VTi5C4 (space group #12), point defect He_i | r2SCAN meta-GGA | change of the cell's net moment with one He atom added: 0.75 μB
chernovite-(Y) (yttrium orthoarsenate), point defect He_i | r2SCAN meta-GGA | change of the cell's net moment with one He atom added: 0.00 μB
Cu3Zr3O (space group #227), point defect He_i | r2SCAN meta-GGA | change of the cell's net moment with one He atom added: 0.00 μB
PtSnSe (space group P213), interstitial He | r2SCAN meta-GGA | change of the cell's net moment with one He atom added: 0.00 μB
InZr4N3 (space group P63/mmc), interstitial He | r2SCAN meta-GGA | change of the cell's net moment with one He atom added: 0.00 μB
Sn2Nb3TiC2 (space group #156), point defect He_i | r2SCAN meta-GGA | change of the cell's net moment with one He atom added: 0.00 μB
rock-salt ScC (space group Fm-3m), interstitial He | r2SCAN meta-GGA | change of the cell's net moment with one He atom added: 0.00 μB
Nb5ZrC6 (space group #12), point defect He_i | DFT-LDA | change of the cell's net moment with one He atom added: 0.00 μB
AuO (space group #12), point defect He_i | r2SCAN meta-GGA | change of the cell's net moment with one He atom added: 0.00 μB